{"compound": "BaSrZr2O6", "space_group": "No. 25", "system": "[010] axis strained uniaxially by -0.5%", "method": "DFT (PBEsol)", "V/N [Å³ per atom]": 14.4}
{"compound": "GeSi2N4", "space_group": "Pm", "method": "DFT (PBE)", "distance from germanium to the closest atom in its first coordination shell [Å]": 1.829, "maximum distance from Ge to its first-shell neighbors [Å]": 1.873}
{"compound": "AuIn", "space_group": "No. 65", "method": "PBE+D3", "N(E) within ~0.2 eV of EF [states/eV per atom]": 0.352, "relative energy vs. the P4/mmm polymorph [meV per atom]": -9.99}
{"compound": "trisilver arsenide (Ag3As)", "space_group": "No. 194", "method": "PET-OMAD-S (machine-learned potential)", "incompressibility [GPa]": 90}
{"compound": "potassium hafnium fluoride (K2HfF6)", "space_group": "No. 15", "system": "(001) biaxial strain, ε = +2%", "method": "PET-OMAD-S (machine-learned potential)", "E(ε) − E(0) [meV per atom]": 2.640, "average in-plane stress (tensile positive) [GPa]": 1.311}
{"compound": "InGaAlSb3", "space_group": "P3m1", "system": "+2.4% uniaxial strain along [11-20]", "method": "MACE-MPA-0 (machine-learned potential)", "E(ε) − E(0) [meV per atom]": 3.238, "axial stress under uniaxial loading (tensile positive) [GPa]": 1.339}
{"compound": "Li2GeTeO6", "space_group": "No. 146", "system": "(11-20) biaxial strain, ε = -0.5%", "method": "DFT (PBE)", "E(ε) − E(0) [meV per atom]": 0.624, "average in-plane stress (tensile positive) [GPa]": -1.631}
{"compound": "Sc4SeTe5", "space_group": "Cm", "method": "DFT (r2SCAN)", "calculated band gap [eV]": 0.64}
{"compound": "InGaAlAs3", "space_group": "No. 8", "method": "DFT (PBEsol)", "hole eff. mass (directional harmonic avg.) [m₀]": 0.094, "modulus of rigidity (Hill average) [GPa]": 35.51, "Young's modulus (Voigt–Reuss–Hill average) [GPa]": 90.16, "isotropic Poisson ratio (VRH)": 0.270, "estimated Vickers hardness (empirical correlation) [GPa]": 5.362}
{"compound": "InCuO", "space_group": "P4322", "system": "at 4.5 GPa", "method": "DFT (r2SCAN)", "cell length a [Å]": 4.715, "lattice parameter c [Å]": 9.100, "ρ_calc [g/cm^3]": 6.381, "mean NN distance [Å]": 1.973, "distance from copper to the closest atom in its first coordination shell [Å]": 1.820, "maximum distance from Cu to its first-shell neighbors [Å]": 1.820}
{"compound": "B5N2P3", "space_group": "No. 44", "system": "(010) biaxial strain, ε = +3%", "method": "GFN1-xTB (tight binding)", "E(ε) − E(0) [meV per atom]": 25.68, "average in-plane stress (tensile positive) [GPa]": 13.78}
{"compound": "Pb2SiGe3", "space_group": "No. 8", "method": "SCAN", "N(E) within ~0.2 eV of EF [states/eV per atom]": 0.098}